orthorhombic Ca5Sb2As2 (Cmce, no. 64), (110) slab, terminated by half a plane of Ca over Ca and Sb, from the bulk band edges
functional: r2SCAN+rVV10
EA: 3.07 eV

triclinic CuZrF6 (P-1, no. 2), (010) slab, terminated by F over 2 F, from the bulk band edges
functional: r²SCAN
EA: 6.82 eV

cubic SrZrO3 (Pm-3m), (110) surface, ending in half a plane of O over SrZrO, from the bulk band edges
functional: HSE06
EA: 1.96 eV

orthorhombic Sr2ZrTe4 (Pbam, no. 55), (010) slab, terminated by Sr over Te, from the bulk band edges
functional: HSE06
EA: 4.04 eV

tetragonal Tl3BiCl6 (P42/m, no. 84), (110) slab, terminated by half a plane of Tl over Cl, from the bulk band edges
functional: r2SCAN+rVV10
EA: 3.08 eV

BeSiAsP (I212121), (110) surface, ending in BeSiP2 over BeSiAs2, from the bulk band edges
functional: r²SCAN
EA: 4.36 eV

tetragonal AgAlGeO4 (I-4, no. 82), (110) slab, terminated by O over Ge, from the bulk band edges
functional: r²SCAN
EA: 5.34 eV

orthorhombic Ca2VO4 (Pbam, no. 55), (201) slab, terminated by Ca over O, from the bulk band edges
functional: HSE06
EA: 1.22 eV

trigonal BiGaTeO6 (P312, no. 149), (11-20) slab, terminated by half a plane of O over half a plane of O and O, from the bulk band edges
functional: r²SCAN
EA: 3.89 eV

hexagonal CaP (P-62m, no. 189), (10-10) slab, terminated by Ca over 2 P, Ca and Ca2P2, from the bulk band edges
functional: r²SCAN
EA: 2.55 eV

orthorhombic SnP4O12 (Pbcn, no. 60), (010) slab, terminated by SnP2O4 over 2 O, from the bulk band edges
functional: r²SCAN
EA: 4.22 eV

Mg2SnSiP4 (I-4), (001) surface, ending in half a plane of MgSn over 2 P, from the bulk band edges
functional: r²SCAN
EA: 3.80 eV

tetragonal Ba3Sc2O6 (I4/mmm, no. 139), (001) slab, terminated by O over Ba, from the bulk band edges
functional: r²SCAN
EA: 1.59 eV

AlSb (F-43m), (100) surface, ending in half a plane of Al over Sb, from the bulk band edges
functional: r2SCAN+rVV10
EA: 3.67 eV
expt.: AlSb (cubic, F-43m): electron affinity = 3.6 eV

MgCd3Te4 (Amm2), (100) surface, ending in MgCdTe2 over Cd2Te2, from the bulk band edges
functional: r2SCAN+rVV10
EA: 4.08 eV

orthorhombic ZnBeSe2 (Pna21, no. 33), (110) slab, terminated by ZnSe over ZnSe, from the bulk band edges
functional: r²SCAN
EA: 2.76 eV

trigonal Sr3Mg2Cu2P4 (P-3m1, no. 164), (10-11) slab, terminated by Cu over P, Sr, Mg and P, from the bulk band edges
functional: r²SCAN
EA: 2.62 eV

Rb2ZnH4 (Pnma), (001) surface, ending in Rb over 2 H, from the bulk band edges
functional: HSE06
EA: -0.38 eV

triclinic Bi2B8O15 (P-1, no. 2), (101) slab, terminated by B over half a plane of O, half a plane of B, half a plane of O, O and O, from the bulk band edges
functional: HSE06
EA: 1.52 eV

monoclinic CoC2O4·2H2O, (20-1) slab, terminated by 2 H over O, from the bulk band edges
functional: HSE06
EA: 2.06 eV

TlPbI3 (Cmcm), (001) surface, ending in half a plane of TlI over I, from the bulk band edges
functional: HSE06
EA: 3.53 eV

Ca2PdO4 (Pbam), (120) surface, ending in half a plane of Pd over O, from the bulk band edges
functional: HSE06
EA: 3.81 eV

BaZnO2 (Cmcm), (010) surface, ending in O over Ba, from the bulk band edges
functional: r²SCAN
EA: 2.09 eV

Ruddlesden-Popper Ba2ZrO4, (101) slab, terminated by half a plane of O over Ba, from the bulk band edges
functional: HSE06
EA: 0.38 eV

orthorhombic AgC6F5 (Cmcm, no. 63), (110) slab, terminated by F over F, C, CF and C, from the bulk band edges
functional: HSE06
EA: 3.17 eV

Ca3AsN (Pm-3m), (210) surface, ending in half a plane of CaAs over Ca2N, from the bulk band edges
functional: HSE06
EA: 1.54 eV

cubic LiSbF4 (P213, no. 198), (100) slab, terminated by F over F, Sb and Li, from the bulk band edges
functional: r²SCAN
EA: 1.71 eV

CaBi2F12 (P-1), (001) surface, ending in F over F and BiF, from the bulk band edges
functional: r2SCAN+rVV10
EA: 7.56 eV

monoclinic CaY2Te2Se2 (P2/m, no. 10), (001) slab, terminated by half a plane of Ca over Te, from the bulk band edges
functional: HSE06
EA: 2.05 eV

RbHgSbSe3 (P21/c), (001) surface, ending in Hg over Se, from the bulk band edges
functional: r2SCAN+rVV10
EA: 3.23 eV

alpha-CsHF2 (I4/mcm), (100) surface, ending in F over CsH, from the bulk band edges
functional: r²SCAN
EA: 0.55 eV

ilmenite-type CoMnO3, (0001) slab, terminated by Co over 3 O, from the bulk band edges
functional: r2SCAN+U
EA: 3.78 eV